First-principles data

tetragonal TaAs (space group I41md), Bi_As, 1/18 substitution by SCAN+rVV10 (remark: doubtful: it includes the strain energy of another functional's geometry) -> substitution energy E_sub 2.92 eV